First-principles data

crystal & space group & functional & result \\
\hline
orthorhombic Ca2BiO2(PO4) & Cmc2_1, orthorhombic & r2SCAN & volume 14.1 Å³/atom \\
rhombohedral K2Sn2O3 & R-3m, rhombohedral & r2SCAN+rVV10 & shear modulus 26 GPa; Young's modulus 63 GPa \\
hexagonal Sc4P3Te & P6_3/mmc, hexagonal & r2SCAN+rVV10 & density 4.14 g/cm³; energy above competing phases 1 meV/atom; cohesive energy 5.43 eV/atom; states at Fermi level 0.19 per eV per atom \\
orthorhombic BaCuScTe3 & Cmcm, orthorhombic & HSE06 & theoretical band gap 0.86 eV \\